First-principles data

Calculations on ScGaZnO4 [R3m] with PBEsol yield a static dielectric constant of 16.0.
With r2SCAN, we obtain for CsIrS2 [R-3m] a static dielectric constant of 10.9.
With PBEsol, we obtain for Li2TaBiO6 [R3] a static dielectric constant of 30.9.
Calculations on HfThCl8 [I-4m2] with PBEsol yield a static dielectric constant of 12.3.
With PBEsol, we obtain for CaZnBiH [P3m1] (remark: doubtful) a static dielectric constant of 27.4.
With r2SCAN+D3(BJ), we obtain for Ag2InBS4 [I-4] (+3% biaxial strain in the (001) plane, other dimensions held) a static dielectric constant of 10.8.
Calculations on ordered PtAs0.5P1.5 [P21] with PBEsol yield a static dielectric constant of 23.8.
With PBEsol, we obtain for K5AuCl4 [C2/m] a static dielectric constant of 5.6.